First-principles data

Crystal; Symmetry; Functional; Spin polarization P of the electric current [%]
orthorhombic Ba3Al2; Cmmm; DFT (r2SCAN); -21
monoclinic Ca4IrBi; C2/c; DFT (r2SCAN); 29